DFT results

According to GGA-PBEsol, Rb2HgGeSe4 [No. 121] has a calculated energy band gap of 1.4 eV.